monoclinic CoNiRh2Sc4 (C2/m) / r2SCAN / V/N 16.0 Å^3/atom
monoclinic BiSSbSeTe (Pm) / r2SCAN-L (remark: doubtful: it includes the strain energy of another functional's geometry) / enthalpy of formation -0.28 eV per atom